Within HSE06 ΔSCF on r²SCAN+rVV10 geometries, an O atom (in C4H11O3Si; bonded to H and Si; donating an H bond to O) of the adsorbed product of the step O-Si(OEt)3* + H2O → O-Si(OH)(OEt)2* + EtOH (earlier: Si(OEt)4 binds at O-H and loses OEt as EtOH) on amorphous SiO2 with 4.1 OH per nm² (coverage 0.69 per nm²) (remark: its lab check passed, but had no case like this; one small patch, and a learned potential made the glass; the surface is metastable, as it has a lower form; the product may have lower forms) is found to have an O 1s BE (vs. E_vac of the adsorbate-free surface, one-point calibration to experiment) of 537.96 eV and an O 1s BE shift from the substrate signal of -0.21 eV.